Computed values

We ran r2SCAN+rVV10//rev-vdW-DF2 on the fragmentation CH3NCH(a) → CH3N(a) + CH(a) on (210)-oriented HfSi with silicon termination (axis convention b < c < a) (remark: the same calculation in rev-vdW-DF2 missed its lab check) and found that its intrinsic activation energy of the surface step, from the adsorbed reactant is 1.03 eV.
When the aqueous cleavage of the Si-N bond of Si(NH2)3-N(CH3)SiH3 (a cluster model of SiCN) by water (3 further explicit waters, in pure water, associative path) is calculated with ωB97M-V/C-PCM//B3LYP-D4 (remark: this method missed its lab check; the change with temperature is unreliable; probably overstates the barrier, as another protonated group would leave first; ωB97M-V's Si-N barriers are far below those from measured etch rates), the log10(k_Eyring/s⁻¹) per bond at 80 °C in pure water is -2.0 and the log10(k_Eyring/s⁻¹) per bond at 160 °C in pure water is -0.9.
We ran GGA-PBEsol on Pb at the Σ9 (221)[1-10] symmetric tilt grain boundary in fcc Au (one solute atom per 0.77 nm²) (remark: the same calculation in r2SCAN missed its lab check) and found that its minimum segregation energy over all sites, relative to a substitutional site in bulk Au (negative if bound) is -0.61 eV.
When 2H-MoSe2 (space group P63/mmc) with V replacing 2% of the Mo atoms (3.2×10²⁰ cm⁻³) (bulk layered crystal, periodic array of neutral dopants, at the undoped r2SCAN+rVV10 lattice, site symmetry -6m2) is calculated with r2SCAN+rVV10 (remark: not checked against measurements), the interatomic distance from V averaged over its first nearest neighbors (1NN) is 2.478 angstrom, the off-centre displacement of vanadium is 0.00 angstrom and the ⟨d_NN⟩ of the replaced atom in the pure host is 2.530 angstrom.
When an O atom (bonded to 1 In and 2 Ga; 3.26 Å from the defect) at an O vacancy (charge +2; the missing O was bonded to 1 In, 1 Ga and 2 Zn; nearest metals Zn at 2.1 Å, In at 2.2 Å, Zn at 2.3 Å, Ga at 2.6 Å and Ga at 3.6 Å) in amorphous InGaZnO4 quenched at 3 K/ps is calculated with r²SCAN (remark: such values missed their lab check; a learned potential made the glass; includes a lasting rearrangement of the glass), the ¹⁷O quadrupole coupling constant (C_Q) is 6.43 MHz and the quadrupolar asymmetry is 0.52.
We ran RPBE on r2SCAN+rVV10 geometries on one Sb atom on free-standing pristine monolayer 1T-PtS2 (remark: the same calculation in r2SCAN+rVV10 missed its lab check; may not be converged) and found that its E_ads at the most favorable site, referenced to the isolated atom, positive for binding is 0.27 eV and its energy of the transition state for crossing the sheet, with the free atom as zero is 2.57 eV.
When a free-standing (011) film of 5 cation layers cut from polar orthorhombic (Pca21) Hf0.5Zr0.5O2 (polar axis c, Hf and Zr in alternate planes, bare) is calculated with HSE06 on r2SCAN+rVV10 geometries (remark: not checked against measurements; it may have no barrier to the lower form; only metastable), the vacuum level (VL) offset of the +P face with respect to the −P face is -1.54 eV.
When Mg on Si's site next to Sn on Si's site in α-quartz SiO2 (P3221) (net spin 1 μB at charge -1 and 0 μB at charge -2, in a metastable form at charge -2) is calculated with HSE, the double acceptor level (−/2−) above E_v is 3.35 eV and the double acceptor level (−/2−) below E_c is 4.48 eV.
When CCHCHCHCHC(a) → CHCHCHC(a) + CHC(a) on the Si-terminated (111) surface of TiSi2 with the C54 structure is calculated with harmonic transition-state theory on optB88-vdW//rev-vdW-DF2 (remark: the same calculation in rev-vdW-DF2 missed its lab check on barriers; the surface itself rearranges; the barrier may be far too high, as the path may not begin at the reactant's lowest pose), the log10 of the backward rate constant in site⁻¹ s⁻¹ at 300 °C and unit coverages is 6.4.
When the loss of one H atom from adsorbed CH3NHCHCH2 to the Ru(0001) surface, leaving CH3NHCCH2* and H* is calculated with harmonic transition-state theory on rev-vdW-DF2 (remark: this method missed its lab check on barriers), the 200 °C forward rate constant, log10(k/s⁻¹) is 10.8, the 300 °C forward rate constant, log10(k/s⁻¹) is 11.3, the 400 °C forward rate constant, log10(k/s⁻¹) is 11.6, the log10 of the backward rate constant in site⁻¹ s⁻¹ at 300 °C and unit coverages is 7.3 and the reactive sticking coefficient at 300 °C (log10) is 0.0.
When a shorted FeCAP made of (001)-oriented Pca21 Hf0.5Zr0.5O2 and Mo(110) electrodes (8 cation planes thick, ordered alloy, bcc Mo strained to fit the film, abrupt single-domain model, polarization counted from cubic fluorite, with 1/2 F added for each outermost cation at its top interface, at the top electrode) is calculated with LDA on r2SCAN+rVV10 geometries (remark: the same calculation in r2SCAN+rVV10 missed its lab check; includes any change in the interface's bonding), the change in electron Schottky barrier height on polarization reversal (P away from minus toward the electrode) is -0.33 eV.
When a surface O atom (bonded to 2 Hf, and to Zn of the adsorbate; level with the adsorbate-free surface's top heavy atom) beside intact adsorbed ZnEt2 on bare m-HfO2(-111) surface (coverage 0.76 per nm²) is calculated with HSE06 ΔSCF on r2SCAN+rVV10 geometries (remark: its lab check passed, but had no case like this), the O 1s core-electron binding energy (CEBE) from the adsorbate-free substrate's vacuum level on a scale anchored to one measured line is 534.57 eV and the O 1s chemical shift referenced to the substrate's own O 1s line is -0.92 eV.
We ran rev-vdW-DF2 on B substituting for one Al atom in the outermost atomic layer of Al-terminated θ-CuAl2(001) (B relaxes off the site) (remark: this method missed its lab check on pure metals; reference state: run without spin, though it may be magnetic) and found that its energy of the impurity at this site relative to the same kind of site 4.7 Å deep (negative means more stable here) is -0.61 eV.
When Ca:HfO2 in the antipolar Pbca phase, 3.12 cation% Ca, with compensating V_O on 1.56% of O sites (clamped to the polar phase's (111) plane at -1% biaxial strain, in its own lowest orientation, one quasi-random Hf31CaO63 cell) is calculated with LDA (remark: not checked against measurements), the energy above the polar Pca2_1 film is -19.5 meV per formula unit.
When an In atom (bonded to 5 O and 1 H; to 5 O without the defect; 1.86 Å from the defect) at interstitial H (charge -1; as H on metal; nearest metals Ga at 1.8 Å, In at 1.9 Å, Ga at 2.8 Å, In at 3.1 Å and In at 3.3 Å) in amorphous phase of In-Ga-Zn-O with 2:2:1 cation stoichiometry is calculated with r²SCAN (remark: not checked against measurements; a learned potential made the glass; usually not the lowest form at this charge; without the cell's charged background, about 0.2 eV higher per unit of positive charge; with the core hole its sign may differ), the initial-state In 1s core-level binding energy shift relative to the In average in the defect-free film is -0.83 eV and the initial-state In 1s core-level binding energy shift relative to the same atom in the defect-free structure is -0.49 eV.
We ran rev-vdW-DF2 on the (10-11) surface plane of hexagonal dipalladium silicide (P-62m) (outer planes as cut: Pd/Pd/Pd/Si at depths of 0.0/0.3/0.8/1.0 Å) (remark: not checked against measurements) and found that its surface formation energy (at mid-range chemical potentials) is 1.75 J/m², its surface formation energy (Si-poor limit) is 1.69 J/m² and its surface formation energy (Si-rich limit) is 1.81 J/m².
When N on O's site next to interstitial H in wurtzite ZnO (P63mc) (charge 0, atom: N with 1 H at 1.03 Å and 4 Zn at 2.02 to 2.03 Å, part of the defect) is calculated with r2SCAN ΔSCF (remark: such values missed their lab check), the ΔE_B(N 1s) relative to N_O (q = -1) is 2.08 eV, the N 1s BE shift due to initial-state effects, relative to the N-on-O defect at q = -1 is 1.54 eV and the final-state relaxation contribution to the N 1s BE shift (reference: N on the O sublattice at charge -1) is 0.54 eV.
When surface decomposition of CH3NH2* to CH2NH2* + H* on the Al termination of RuAl(100) is calculated with optB88-vdW//rev-vdW-DF2 (remark: the same calculation in rev-vdW-DF2 missed its lab check), the apparent activation barrier, referenced to the gas-phase reactant is 0.40 eV.
We ran rev-vdW-DF2//r2SCAN+rVV10 on the etch step CHF3(g) → CHF (on 1 O) + 2 F (each on 1 Ir) (CHF3 breaking its C-F bond) on adsorbate-free IrO2(110) (1.20 nm² cell) (remark: not checked against measurements) and found that its pre-reaction adsorption energy, negative for a bound state is -0.60 eV.
When a superlattice built from repeated rutile TiO2/SiO2 (110) bilayers (1 and 1 cation planes in turn, stress-free, space group Pmm2, the ideal rutile cell's axes a ≤ b) is calculated with GGA-PBEsol (remark: not checked against measurements; the cell is polar, so this may be a frozen ferroelectric's response; undoped rutile TiO2 comes out much too soft), the P_ion (formal charges) is 8.2 μC/cm².
We ran transition-state theory on rev-vdW-DF2//r2SCAN+rVV10 on the reaction O-H* + TiCl4 → O-TiCl3* + HCl (first ligand exchange) on amorphous Ta2O5 with 4.7 OH per nm² (1.27 nm² cell) (remark: r2SCAN+rVV10 missed its lab check on barriers; a lower path may exist; one patch of a glass that a learned potential made) and found that its log10 of the surface reaction rate constant in s⁻¹, starting from the adsorbed state, at 100 °C is 6.7, its log10 of the surface reaction rate constant in s⁻¹, starting from the adsorbed state, at 200 °C is 8.1, its log10 of the surface reaction rate constant in s⁻¹, starting from the adsorbed state, at 300 °C is 9.0 and its log10 of the surface reaction rate constant in s⁻¹, starting from the adsorbed state, at 400 °C is 9.6.
When the gas-phase reaction YCp2(SH) → YCp2 + SH is calculated with ωB97M(2)//PBE0-D3(BJ) (remark: not checked against measurements), the bond dissociation enthalpy at 298 K is 413.2 kJ mol⁻¹.
When fluorite-type lanthanum dihydride (r2SCAN structure) is calculated with HSE06 + Boltzmann transport with a constant relaxation time (remark: the same calculation in r2SCAN missed its lab check on Hall coefficients for a constant mean free path), the ordinary Hall coefficient for ω_cτ ≪ 1 at 295 K (R_H < 0 for electrons) is -0.743 ×10⁻¹⁰ m³/C.
We ran PBEsol on r2SCAN+rVV10 geometries on TiO2 (rutile phase, 8-f.u. supercell, 1 Ti replaced with Sn) ((101) film clamped to the lattice of SnO2, space group P1, the ideal rutile cell's axes) (remark: not checked against measurements; for one orientation of the dopants) and found that its avg. O Born effective charge (BEC, aa component) is -2.64 e, its average Born dynamical charge of O along b is -2.63 e and its mean cc component of the Born effective charge tensor of O is -3.48 e.
We ran transition-state theory on r2SCAN+rVV10 on one NH3 molecule in Si30C10O55H30 model of organosilicate glass (SiCOH) with a methyl-to-silicon ratio of 1:3 (at one cell's bottleneck, in a ring of 10 Si and 10 O atoms, centred 0.9 Å from the nearest atom of the undisturbed glass, closest contact H to O 2.10 Å) (remark: not checked against measurements; the glass is a bond-switching model; a lower path may be missing; uncertain by an order of magnitude or more; a real film may be far more permeable) and found that its cell-specific log10 permeability (mol/(m s Pa), dilute gas, T = 200 °C) is -19.5 and its cell-specific log10 permeability (mol/(m s Pa), dilute gas, T = 400 °C) is -18.2.
We ran GGA-PBEsol on Sn segregant at the Al-terminated Mo(110)/α-Al2O3(0001) coincidence interface (one solute atom per 0.77 nm², matched at 11:4 surface cells, rotated by 7.1°, Al2O3 strained by 2.4% and -3.9%) (remark: the same calculation in r2SCAN missed its lab check; an idealized interface, with no sites tried inside the Al2O3; the cell's two interfaces act on each other across the thin layer) and found that its Rice-Wang ΔW_sep per solute, solute retained on the cleaved Mo surface (< 0 embrittling) is -1.88 eV.
When the reaction SiH2N(C(CH3)(NCH3))(CH3)* → SiHN(C(CH3)(NCH3))(CH3)* + H* on Si-terminated NiSi2(111) is calculated with optB88-vdW//rev-vdW-DF2 (remark: the same calculation in rev-vdW-DF2 missed its lab check), the intrinsic activation energy of the surface step, from the adsorbed reactant is 0.63 eV.
When the reaction Ta(N(CH3)2)3(NH2)* → Ta(N(CH3)2)3* + NH2* on N-terminated ε-TaN(10-11) is calculated with rev-vdW-DF2 (remark: this method puts whole depositions too far uphill), the reaction energy with each species adsorbed separately is -0.55 eV.
We ran LDA on polar Pca2₁ HfO2 with cation-site Sc and anion-site H fractions of 3.12% and 1.56% respectively (stress-free, one quasi-random Hf31ScO63H cell) and found that its direction-averaged clamped-strain static permittivity is 20.9, its static relative permittivity ε_r along the long axis a at constant strain is 18.8, its ε_b at fixed strain (static) is 22.9 and its static k value along the polar c axis at fixed strain is 21.0.
When the reaction [CH3S]* + MoCl5 → Cl* + [CH3S]MoCl4* at a full inhibitor layer of methanethiol (bound by MeSH → CH3S* + ½ H2; 6.2 per nm²), less one molecule per cell, on bare TiN(100) (1.78 nm² cell) is calculated with r2SCAN+rVV10 (remark: not checked against measurements), the ΔE, separated reactants → separated products is -0.55 eV.
When the gas-phase reaction AlH2(MeCp) → AlH + MeCpH (MeCpH: 1-methylcyclopentadiene) is calculated with ωB97M-V//PBE0-D3(BJ) (remark: not checked against measurements), the ΔH_298K of reaction is 202.7 kJ mol⁻¹.
When a surface Cu atom (bonded to 9 Cu, and to Ta of the adsorbate; 0.1 Å below the adsorbate-free surface's top heavy atom) beside intact adsorbed TaCl5 on bare Cu(111) surface (coverage 1.14 per nm²) is calculated with RPBE ΔSCF on r2SCAN+rVV10 geometries (remark: its lab check passed, but had no case like this), the Cu 2p3/2 BE (vs. E_F, one-point calibration to experiment) is 933.18 eV and the Cu 2p3/2 chemical shift referenced to the substrate's own Cu 2p3/2 line is 0.37 eV.